Computed values

AM05 predicts that TaNbC [P3m1] has a density of states within about 0.4 eV of the Fermi level of 0.370 states/eV per atom.
revPBE+D3(BJ) gives KCuF3 [Pm-3m] a density of states within about 0.4 eV of the Fermi level of 0.330 states/eV per atom.
GGA-PBE predicts that TaWSi2C4 [P3m1] has a density of states within about 0.4 eV of the Fermi level of 0.372 states/eV per atom.
GGA-PBEsol predicts that a Cl substitutional on N (site 2 of 4) in W6MoN7 [P-6m2] (14.3% Cl-doped) has a density of states within about 0.4 eV of the Fermi level of 0.481 states/eV per atom.
r²SCAN gives In substituting for Si (site 2 of 2) in SnSiGe2 [R3m] (1 in 8) a density of states within about 0.4 eV of the Fermi level of 0.105 states/eV per atom.
GGA-PBEsol predicts that a neutral vacancy on the C sublattice (site 2 of 3) in HfZr3C3N [R3m] (32-atom supercell) has a density of states within about 0.4 eV of the Fermi level of 0.228 states/eV per atom.
LDA (VWN) gives As substituting for Sb in ZrTiAl2Sb2 [F222] (25% As) a density of states within about 0.4 eV of the Fermi level of 0.476 states/eV per atom.
GGA-PBE predicts that Si substituting for Al (10-fold site) in PtCuAl4 [R-3m] (1 in 16) has a density of states within about 0.4 eV of the Fermi level of 0.334 states/eV per atom.